{"compound": "BaZnSi", "space_group": "P6_3/mmc", "method": "DFT (r2SCAN)", "unscreened free-carrier plasma energy ħω_p [eV]": 1.72, "smallest eigenvalue of the unscreened plasma frequency tensor [eV]": 0.94, "lowest plasmon energy [eV]": 10.51, "solar absorptance of an opaque sample [%]": 58, "luminous transmittance of a 10 nm thick film [%]": 45, "energy width ΔE of the hyperbolic window [eV]": 0.00}
{"compound": "TaRh6In5", "space_group": "Cmmm", "method": "DFT (r2SCAN)", "unscreened free-carrier plasma energy ħω_p [eV]": 3.90, "smallest eigenvalue of the unscreened plasma frequency tensor [eV]": 2.43, "lowest plasmon energy [eV]": 14.40, "solar absorptance of an opaque sample [%]": 46, "luminous transmittance of a 10 nm thick film [%]": 20, "energy width ΔE of the hyperbolic window [eV]": 0.06}
{"compound": "SrPd2Sb", "space_group": "Pnma", "method": "DFT (r2SCAN)", "unscreened free-carrier plasma energy ħω_p [eV]": 2.53, "smallest eigenvalue of the unscreened plasma frequency tensor [eV]": 2.08, "lowest plasmon energy [eV]": 11.32, "solar absorptance of an opaque sample [%]": 53, "luminous transmittance of a 10 nm thick film [%]": 25, "energy width ΔE of the hyperbolic window [eV]": 0.00}
{"compound": "Ag2GaSn", "space_group": "P4/mmm", "method": "DFT (r2SCAN)", "unscreened free-carrier plasma energy ħω_p [eV]": 9.01, "smallest eigenvalue of the unscreened plasma frequency tensor [eV]": 8.20, "lowest plasmon energy [eV]": 12.75, "quasi-static Q_LSPR (−ε_1/ε_2) at 633 nm": 1.2, "solar absorptance of an opaque sample [%]": 19, "luminous transmittance of a 10 nm thick film [%]": 23}